DFT results

- ordered Zr₀.₂Ti₀.₈Se₂ (P3̄m1, no. 164), on the lattice of ZrTi4S10: rVV10 compression modulus 79 GPa
- Ti₂Pt₃Rh₃ (R3̄m, no. 166): r²SCAN average volume per atom 14 A^3/atom
- PbSnZnSe₃ (I4mm, no. 107), at 4 GPa: v2-sregTM (remark: doubtful: the average over energy may be far from the value at the Fermi level itself, and can even change the other way) electronic density of states near the Fermi level (within about 0.2 eV) 0.115 states/eV per atom
- indium oxide (Pbcn, no. 60): LDA computed electronic band gap 0.9 eV; vs experimental value: In2O3 (bixbyite): band gap 2.9 eV (direct, dipole-forbidden)
- La₃Ru₂Ge₃ (C2/m, no. 12), +2% biaxial strain in the (010) plane: r2SCAN+D3(BJ) average volume per atom 24 A^3/atom
- LaPdO₄ (P1̄, no. 2): PET-OMat-S (machine-learned potential) GH 31.70 GPa, VRH Young's modulus 84.86 GPa, Voigt-Reuss-Hill Poisson ratio ν_VRH 0.339, vL (polycrystal) 4.663 km s⁻¹, shear sound speed (polycrystalline) 2.303 km s⁻¹, Debye temperature from elastic constants 316.9 K
- VPtSe₃Te (Pm, no. 6): HSE06+D3(BJ) computed electronic band gap 0.0 eV
- Li₂BaCrO₄ (I4̄2m, no. 121), spins up-down-up-down: r2SCAN+SOC largest on-site spin moment 1.810 μ_B, magnitude of the largest atomic orbital magnetic moment 0.028 μ_B, ΔE relative to the FM-initialised state -0.769 meV per Cr atom